GaW/HfSiO4 by r2SCAN (remark: a learned potential made the glass) -> work function of the parted electrode 4.45 eV, unrelaxed work of separation 0.371 J/m²